{"formula": "MgHgZn2Te4", "sg": "I-4, #82", "xc": "HSE06", "theoretical Eg^dir [eV]": 1.78}
{"formula": "ScNiZn3Bi4", "sg": "P21/m, #11", "xc": "r2SCAN+rVV10", "density [g/cc]": 9.11, "E_hull (compound itself excluded from the hull) [meV atom⁻¹]": 98, "atomization energy per atom [eV per atom]": 2.89, "density of states at the Fermi level [per eV per atom]": 0.29}